Calculated properties

[PET-OMat-S (machine-learned potential)] HfTaNbC3 (I4mm), neutral C vacancy (next to 1 Hf, 1 Nb and 4 Ta), 30-atom cell, from the pure elements: formation enthalpy = 0.52 eV
[r²SCAN] cubic rhenium(VI) oxide (Pm-3m), neutral V_O, 32-atom supercell, Re-rich conditions: formation enthalpy = 2.12 eV
[GGA-PBE] mitrofanovite Pt3Te4, neutral V_Pt (next to 3 Pt and 3 Te), 28-atom supercell, Te-rich conditions: formation enthalpy = 1.09 eV
[PET-OMAD-S (machine-learned potential)] PtPBr (P3m1), neutral Pt-on-Br antisite, 27-atom cell, from the pure elements (remark: doubtful: it includes the strain energy of another functional's geometry): formation enthalpy = 2.31 eV
[GGA-PBEsol] Mg2ZnO3 (Cc), neutral V_O (site 3 of 3), 36 atoms per supercell, pure elements as reference: formation enthalpy = 4.88 eV
[GGA-PBEsol] ZrW2 (Fd-3m), neutral Zr_W, 24-atom supercell, W-rich conditions (remark: doubtful: it includes the strain energy of another functional's geometry): formation enthalpy = 1.30 eV
[LDA] Al4PAs3 (Pmm2), neutral As-on-P antisite, 32-atom cell, from the pure elements (remark: doubtful: it includes the strain energy of another functional's geometry): formation enthalpy = 0.22 eV
[PBEsol+D3] Al2AsSb (R3m), neutral V_Al (next to 1 As and 3 Sb), 28 atoms per supercell, pure elements as reference (remark: doubtful: it includes the strain energy of another functional's geometry): formation enthalpy = 2.39 eV
[PET-OMat-S (machine-learned potential)] Sc2Ge2Te5 (P-3m1), neutral Te_Sc, 36 atoms per supercell, pure elements as reference (remark: doubtful: it includes the strain energy of another functional's geometry): formation enthalpy = 2.78 eV
[PBEsol+D3(BJ)] KAgGeF6 (F-43m), neutral Ge vacancy, 36-atom cell, from the pure elements (remark: doubtful: it includes the strain energy of another functional's geometry): formation enthalpy = 9.19 eV
[LDA] defect chalcopyrite HgIn2Te4, neutral H_i, 35 atoms per supercell, pure elements as reference (remark: doubtful: it includes the strain energy of another functional's geometry): formation enthalpy = 1.14 eV
[rev-vdW-DF2] Sn2GeSi (P3m1), neutral Si_Sn (next to 3 Ge and 1 Si), 32 atoms per supercell, pure elements as reference: formation enthalpy = 0.11 eV
[GGA-PBEsol] Si4GeSn3 (R3m), neutral Sn_Si (site 4 of 4), 32 atoms per supercell, pure elements as reference: formation enthalpy = 0.15 eV
[SevenNet-0 (machine-learned potential)] CdZn2Te3 (P3m1), neutral Zn_Cd, 24 atoms per supercell, pure elements as reference: formation enthalpy = -0.07 eV
[BLYP] BaSrHf2O6 (Cmmm), neutral O_i, 30 atoms per supercell, pure elements as reference (remark: doubtful: it includes the strain energy of another functional's geometry): formation enthalpy = 2.69 eV
[PET-OMAD-S (machine-learned potential)] zinc-blende SnGe, neutral V_Sn, 32-atom supercell, Ge-rich conditions: formation enthalpy = 2.30 eV
[LDA] Sb6Se2Te7 (C2/m), neutral V_Sb (site 2 of 2), 30 atoms per supercell, pure elements as reference: formation enthalpy = 1.64 eV
[GGA-PBE] Ga2AlNAs2 (Pm), neutral Al_i, 24 atoms per supercell, pure elements as reference: formation enthalpy = 1.41 eV
[PET-OMat-S+D3(BJ) (machine-learned potential)] K4Br3Cl (Im-3m), neutral K_i, 32 atoms per supercell, pure elements as reference: formation enthalpy = 1.46 eV
[revPBE] In5AlSb6 (Pmm2), neutral V_In (site 2 of 3), 24 atoms per supercell, pure elements as reference (remark: doubtful: it includes the strain energy of another functional's geometry): formation enthalpy = 1.59 eV
[vdW-DF-cx] Pt2Al3 (P-3m1), neutral Pt vacancy, 45-atom cell, Al-rich (remark: doubtful: it includes the strain energy of another functional's geometry): formation enthalpy = 0.65 eV
[GGA-PBEsol] Ti5NbRu6 (I4/mmm), neutral V_Ti (site 1 of 3), 24 atoms per supercell, pure elements as reference: formation enthalpy = 3.62 eV
[LAK] BaSr4 (R-3m), neutral Sr_i, 35-atom supercell, Sr-rich conditions (remark: doubtful: it includes the strain energy of another functional's geometry): formation enthalpy = 1.90 eV
[GGA-PBE] MgZnGeO4 (I212121), neutral Ge_Zn, 28 atoms per supercell, pure elements as reference: formation enthalpy = 1.82 eV
[SevenNet-l3i5 (machine-learned potential)] InGaAl2P4 (R3m), neutral P_Ga, 32 atoms per supercell, pure elements as reference: formation enthalpy = 1.98 eV
[PBE+D3] CsKH2F4 (I422), neutral V_Cs, in-plane strain: -1.5% biaxial, plane: (001), cell size: 32 atoms, μi = μi(pure element) (remark: doubtful: it includes the strain energy of another functional's geometry): formation enthalpy = 6.79 eV
[SevenNet-0+D3(BJ) (machine-learned potential)] Hf3ZrO8 (I-42m), neutral V_O (4-fold site), 24 atoms per supercell, pure elements as reference: formation enthalpy = 6.75 eV
[GGA-PBE] TiNbAlC (P-3m1), neutral C_i, 32 atoms per supercell, pure elements as reference: formation enthalpy = 1.44 eV
[r²SCAN] W3MoSe8 (Imm2), neutral V_Se (site 4 of 4), 24 atoms per supercell, pure elements as reference (remark: doubtful: it includes the strain energy of another functional's geometry): formation enthalpy = 3.27 eV
[PET-MAD-S 1.6 (machine-learned potential)] TaMoSe4, neutral V_Mo in a sheet, 36 atoms per supercell, pure elements as reference: formation enthalpy = 4.75 eV
[r2SCAN+D3(BJ)] trigonal Te (P3121), neutral Te vacancy, 27-atom cell, from the pure elements (remark: doubtful: it includes the strain energy of another functional's geometry): formation enthalpy = 0.62 eV; vs experiment: Te (P3121): vacancy formation energy 0.8 eV (single crystal, approximate, from quenched-in acceptor concentration attributed to vacancies, quenching)
[SevenNet-0+D3(BJ) (machine-learned potential)] Mo4S5SeTe2 (P3m1), neutral S vacancy (site 4 of 5), 36-atom cell, from the pure elements: formation enthalpy = 3.36 eV